## tetragonal Al$_3$Mn$_2$Ni (P4/mmm, No. 123), (110) surface plane, 7.8 Å slab
WC results
density of electronic states g(E) within roughly 0.2 eV on either side of the Fermi level: 0.672 states/eV per atom
electron spin polarization in an energy window around E$_F$: -30.70 %
max. atomic spin moment m$_s$: 3.545 Bohr magnetons

## tetragonal CuOPTh (P4/nmm, No. 129), (100) surface plane, 5.8 Å slab
PBEsol results
density of electronic states g(E) within roughly 0.2 eV on either side of the Fermi level: 0.324 states/eV per atom

## rhombohedral Ni$_3$Pt (R-3m, No. 166), (11-20) surface plane, 5.2 Å slab
PBEsol results
density of electronic states g(E) within roughly 0.2 eV on either side of the Fermi level: 1.878 states/eV per atom
electron spin polarization in an energy window around E$_F$: -81.82 %
max. atomic spin moment m$_s$: 0.841 Bohr magnetons

## monoclinic Se$_4$Ta$_2$Ti (C2/m, No. 12), (110) surface plane, 13.1 Å slab
PBEsol results
density of electronic states g(E) within roughly 0.2 eV on either side of the Fermi level: 0.601 states/eV per atom
electron spin polarization in an energy window around E$_F$: 18.19 %
max. atomic spin moment m$_s$: 0.651 Bohr magnetons